Computed values

Task: estimate the rev-vdW-DF2 result for CH3CNHCH2 adsorbed on Co/Si-terminated CoSi2(110).
Answer: closest C(ads)–Si(surf) contact 1.89 Å, closest N(ads)–Co(surf) contact 2.02 Å, closest C(ads)–Co(surf) contact 2.02 Å, longest C-N bond length in the adsorbate 1.48 Å and C–C bond length in the adsorbate 1.50 Å

Q: What does RPBE//rev-vdW-DF2 give for the reaction SiH2Cl2* → SiHCl2* + H* on Si-terminated IrSi(011) (axes b < a < c) precovered with 4.4 PF3 per nm² (slab area 1.57 × 10⁻¹⁴ cm² per cell) (remark: the reactant is unbound in this method, so this means little)?
A: The transition-state energy relative to the adsorbed reactant is 1.57 eV.